reduction [GeF(OH)4]⁻ + 2 H⁺ + 2 e⁻ → [GeF(OH)2]⁻ + 2 H2O in aqueous solution
functional: ωB97M-V/SMD//B3LYP-D4 with 12 explicit outer waters
remark: the method's mean absolute error on like measurements is 0.19 V
standard electrode potential vs SHE: -0.18 V

reduction [WO2Cl2(OH)(H2O)]⁻ + H⁺ + e⁻ = [WOCl2(OH)2(H2O)]⁻ in aqueous solution
functional: PBE0-D3(BJ)/SMD//B3LYP-D4 with 12 explicit outer waters
remark: the method's mean absolute error on like measurements is 0.19 V
standard electrode potential vs SHE: -0.24 V

the aqueous half-reaction [WOF4(H2O)] + H⁺ + e⁻ ⇌ [WF4(OH)(H2O)]
functional: PBE0-D3(BJ)/SMD//B3LYP-D4 with no outer waters
remark: the same calculation in ωB97M-V/SMD missed its lab check; the method's mean absolute error on like measurements is 0.38 V
standard electrode potential vs SHE: -0.58 V

aqueous [Ni(NH3)4(H2O)2]³⁺/²⁺ couple
functional: LC-ωPBE-D3(BJ)/SMD//B3LYP-D4 with no outer waters and a literature proton hydration energy
remark: the same calculation in ωB97M-V/SMD missed its lab check; the method's mean absolute error on like measurements is 0.44 V
standard electrode potential vs SHE: 1.83 V